Simulation summary

Within HISS+SOC, the (010) facet of Al$_{2}$GaP$_{3}$ in Cmc2$_{1}$ (film thickness 10.0 Å) (remark: doubtful: it includes the strain energy of another functional's geometry) is found to have a specific surface energy of 0.94 J/m^2.
The (11$\bar{2}$0) facet of SrSbAsO$_{6}$ in P312 (film thickness 10.2 Å) was studied in PBEsol+D3(BJ) (remark: doubtful: it includes the strain energy of another functional's geometry), where its specific surface energy equals 1.35 J/m^2.
Within r2SCAN, MnAu2Al in P4/mmm (remark: not the ground state) is found to have a DOS near E$_{F}$ (about ±0.4 eV) of 0.366 states/eV per atom, a spin polarisation in the vicinity of the Fermi level of -27.85 % and a highest spin magnetic moment among all atomic sites of 4.236 μ_B.
Si substituting for As in Ga4P2AsSb in Pm (1 in 4) was studied in HSE06 (remark: doubtful), where its substitution energy equals 1.55 eV.
Within r2SCAN, a $\mathrm{Mo_{V}}^{×}$ center in MoVTaC$_{2}$ in R3m (35-atom supercell) is found to have a DOS near E$_{F}$ (about ±0.4 eV) of 0.579 states/eV per atom.
Within rev-vdW-DF2, a $\mathrm{Si_{Sn}}$ center in ordered ZnSn$_{0.5}$Ge$_{0.5}$As$_{2}$ in I$\bar{4}$ (1 out of 5) (remark: doubtful: it includes the strain energy of another functional's geometry) is found to have a substitution energy of -0.03 eV.
Within PBEsol, SnTi$_{2}$WS$_{8}$ in C2/m is found to have a DOS near E$_{F}$ (about ±0.4 eV) of 0.377 states/eV per atom.
Within r2SCAN, GaFe$_{4}$W$_{2}$V in Pmmm (remark: doubtful) is found to have a polycrystalline Poisson's ratio ν (Hill average) of 0.296, a longitudinal wave velocity of the polycrystalline aggregate of 4.491 km/s, an aggregate shear-wave velocity V$_{S}$ of 2.417 km/s and a Debye temperature derived from elastic moduli of 339.6 K.
Within CHGNet 0.3.0 (machine-learned potential), the (110) facet of Mn$_{2}$TaGe in Fm$\bar{3}$m (film thickness 6.2 Å) is found to have a specific surface energy of 1.18 J/m^2.
Within PBEsol, a $\mathrm{V_{F}}^{×}$ center in CsHF in C2/m (24-atom supercell) is found to have a displacement d$_{max}$ of the most displaced host atom of 0.671 Å.
Within r2SCAN+D3(BJ), Bi substituting for Nb in Hf2NbS3Te3 in P3m1 (1 in 4) is found to have a DOS near E$_{F}$ (about ±0.4 eV) of 0.317 states/eV per atom.
A $\mathrm{Zn_{Al}}$ center (next to 6 Al, 2 Fe and 4 La) in Al$_{4}$FeLa in Pmma (1 out of 16) was studied in r2SCAN, where its DOS near E$_{F}$ (about ±0.4 eV) equals 0.603 states/eV per atom.